Calculated properties

1. Li2SrSnS4 (I-42m), gap: HSE06, wavelength: 589, thickness: 500: an independent-particle absorption spectrum with spin-orbit coupling (PBE, with HSE06's shift) computed absorption onset offset E_onset − Eg including SOC 0.37 eV, difference in optical absorption threshold between polarizations including spin-orbit interaction 0.06 eV, absorption coefficient at 589 nm with SOC 0.00 per μm, upper limit of solar power conversion efficiency (PCE) for a 500 nm film with SOC included 0.0 %, index of refraction at λ = 589 nm with spin–orbit interaction 2.35, birefringence Δn at 589 nm including spin-orbit coupling 0.055
2. KY2CuS4 (Cmcm, No. 63), gap: HSE06, wavelength: 589, thickness: 500: an independent-particle absorption spectrum with spin-orbit coupling (PBE, with HSE06's shift) computed absorption onset offset E_onset − Eg including SOC 0.33 eV, difference in optical absorption threshold between polarizations including spin-orbit interaction 0.09 eV, absorption coefficient at 589 nm with SOC 0.03 per μm, upper limit of solar power conversion efficiency (PCE) for a 500 nm film with SOC included 11.9 %, index of refraction at λ = 589 nm with spin–orbit interaction 2.64, birefringence Δn at 589 nm including spin-orbit coupling 0.162
3. Tl2Hg3Se4 (C2/c, No. 15), gap: HSE06, wavelength: 589, thickness: 500: an independent-particle absorption spectrum with spin-orbit coupling (PBE, with HSE06's shift) computed absorption onset offset E_onset − Eg including SOC 0.28 eV, difference in optical absorption threshold between polarizations including spin-orbit interaction 0.25 eV, absorption coefficient at 589 nm with SOC 1.29 per μm, upper limit of solar power conversion efficiency (PCE) for a 500 nm film with SOC included 19.7 %, index of refraction at λ = 589 nm with spin–orbit interaction 4.05, birefringence Δn at 589 nm including spin-orbit coupling 0.118
4. Bi2CuO2Br3 (Cmcm, No. 63), gap: HSE06, wavelength: 589, thickness: 500: an independent-particle absorption spectrum with spin-orbit coupling (r2SCAN, with HSE06's shift) computed absorption onset offset E_onset − Eg including SOC 1.27 eV, index of refraction at λ = 589 nm with spin–orbit interaction 2.58, birefringence Δn at 589 nm including spin-orbit coupling 0.154
5. NaBiO2 (C2/c), gap: HSE06, wavelength: 589, thickness: 500: an independent-particle absorption spectrum with spin-orbit coupling (PBE, with HSE06's shift) computed absorption onset offset E_onset − Eg including SOC 0.25 eV, difference in optical absorption threshold between polarizations including spin-orbit interaction 0.43 eV, absorption coefficient at 589 nm with SOC 0.17 per μm, upper limit of solar power conversion efficiency (PCE) for a 500 nm film with SOC included 15.1 %, index of refraction at λ = 589 nm with spin–orbit interaction 2.53, birefringence Δn at 589 nm including spin-orbit coupling 0.259